Calculated properties

a Si dangling bond (backed by three O) with As in place of the Si near the interface of SiO2 on Si0.75Ge0.25(001) strained to Si, 3.6 Å into the amorphous SiO2 from interface 2; r²SCAN (remark: one site in one model; not checked against measurements); passivation reaction energy (negative if exothermic) exchanging atoms with grey As and Si (Fermi level at mid-gap of Si0.75Ge0.25): 1.96 eV
a Si dangling bond (backed by three C) with As in place of the Si near the interface of nitrided SiO2 on the polar faces of 4H-SiC, 0.7 Å into the 4H-SiC from interface 1, the Si face, (0001), of 4H-SiC against nitrided SiO2; r²SCAN (remark: one site in one model; not checked against measurements); passivation reaction energy (negative if exothermic) exchanging atoms with grey As and Si (Fermi level at mid-gap of 4H-SiC): 0.10 eV
SiO2 on Si(001) (model 3), Si dangling bond (backed by three Si, a centre of the Pb family) with As in place of the Si near the interface, 0.9 Å into the Si from interface 1; r²SCAN (remark: one site in one model; not checked against measurements); passivation reaction energy (negative if exothermic) exchanging atoms with grey As and Si (Fermi level at mid-gap of Si): -1.50 eV
Si dangling bond (backed by two Si and one Ge) with As in place of the Si near the interface of SiO2 on Si0.5Ge0.5(001) strained to Si, in the Si0.5Ge0.5, 0.8 Å away from interface 2; r²SCAN (remark: one site in one model; not checked against measurements); passivation reaction energy (negative if exothermic) exchanging atoms with grey As and Si (Fermi level at mid-gap of Si0.5Ge0.5): -1.34 eV